Compound, Space group, System, Theory, Remark, Isotropic ³¹P hyperfine coupling constant [MHz], "Anisotropic part of the ³¹P hyperfine tensor, (A∥ − a_iso)/2 [MHz]"
zinc-blende GaP, F-43m, "vacancy of Ga next to interstitial H, charge 0, spin 1, about C3v symmetry, nucleus: P with 1 H at 1.41 Å and 3 Ga at 2.36 Å, 3.94 Å from the atom with the most spin", PBEsol on HSE06 geometries, the isotropic part lacks core polarization; in a test radical the isotropic part was over 25% off the all-electron value, -4.59, -1.28
ZB InP, -, "V_In-S_P associate, charge 0, spin 1, about Cs symmetry, nucleus: P with 4 In at 2.56 to 2.57 Å, 4.07 Å from the atom with the most spin, mean of 2 alike", PBEsol on HSE06 geometries, the ground state is unsure; the isotropic part lacks core polarization; in a test radical the isotropic part was over 25% off the all-electron value, 15.3, 8.50